Computed values

r²SCAN gives Ga₂(HPO₃)₃·4H₂O in P2₁ a bulk modulus B of 30 GPa.
r2SCAN+rVV10 predicts that Rb₂NaLuI₆ in Fm3̄m has a calculated minimum direct band gap with spin-orbit coupling of 3.53 eV.
r2SCAN+rVV10 gives TaSe₂I₂ in C2/m a number of 5d electrons per tantalum atom in filled states of 3.9, a number of 4p electrons per selenium atom in filled states of 4.1, an occupied Se 4p band center relative to the valence band maximum of -3.89 eV, a number of 5p electrons per iodine atom in filled states of 5.2 and an occupied I 5p band center relative to the valence band maximum of -2.71 eV.
r2SCAN+rVV10 gives Hg2SiS4 in I-42m a bulk modulus B of 39 GPa.
r²SCAN gives CaLaCu₄ in Immm an unscreened free-carrier plasma energy ħω_p of 4.44 eV, a smallest eigenvalue of the unscreened plasma frequency tensor of 3.59 eV, an energy of the lowest plasmon mode of 7.43 eV, a Q_LSP (−ε′/ε″) at 633 nm of 0.92, an opaque-surface solar absorptance α_sol of 35 % and a VLT (10 nm film) of 41 %.
r2SCAN+U predicts that RbIn₂NpCl₆ in R3 has a minimum Np–Cl interatomic distance of 2.73 angstrom, a minimum In–Cl interatomic distance of 3.01 angstrom and a minimum Rb–Cl interatomic distance of 3.21 angstrom.
r²SCAN gives Ti₄W in P2₁/m a tungsten electric field gradient (Vzz) of 18.2 ×10²¹ V/m² and an EFG asymmetry parameter η at the W site of 0.55.
r2SCAN+rVV10 predicts that Tl₂AgU₂Se₆ in C2/m has a magnitude of the U spin magnetic moment with spin-orbit coupling of 1.55 μB.